Computed values

An Ag dopant on a Cd site (AgCd) in CsNiCl3-type CsCdBr3 (at the chemical potential limit most favorable to the defect) was studied in r2SCAN+rVV10 with HSE06 band edges, where its defect formation energy at mid-gap equals 0.40 eV.
Within r2SCAN with HSE06 band edges, a vacancy on the Se sublattice (VSe) in MgZn3Se4 [I-42m, no. 121] (at the chemical potential limit most favorable to the defect) is found to have a defect formation energy at mid-gap of 1.91 eV.
Within r2SCAN with HSE06 band edges, a vacancy on the Ga sublattice (VGa) in AgZn2GaSe4 [I-42m, no. 121] (at the chemical potential limit most favorable to the defect) (remark: further charges may be stable) is found to have a defect formation energy at mid-gap of 1.79 eV.
Within r2SCAN+rVV10 with HSE06 band edges, a Se dopant on a Te site (SeTe) in GeNb2Te4 [P21/c, no. 14] (at (0.37, 0.74, 0.12), Wyckoff 4e, for the growth condition that minimizes the defect's E_f) is found to have a defect formation energy at mid-gap of 0.09 eV.
An In dopant on a Cd site (InCd) in Mg2CdZnO4 [I-42m, no. 121] (at the chemical potential limit most favorable to the defect) was studied in r2SCAN with HSE06 band edges (remark: further charges may be stable), where its defect formation energy at mid-gap equals -0.78 eV.
Within r2SCAN with HSE06 band edges, a Pd antisite on the Ca site (PdCa) in Ba2CaPd3O6 [Fmmm, no. 69] (at the chemical potential limit most favorable to the defect) is found to have a defect formation energy at mid-gap of 1.47 eV.
Within r2SCAN+rVV10 with HSE06 band edges, interstitial Pt in 1T-PtS2 [P-3m1] (in the growth that favours it most) is found to have a defect formation energy at mid-gap of 2.62 eV.
Li at an interstitial site (Li_i) in NiAs-type MgTe (at the chemical potential limit most favorable to the defect) was studied in r2SCAN+rVV10 with HSE06 band edges, where its defect formation energy at mid-gap equals 0.08 eV.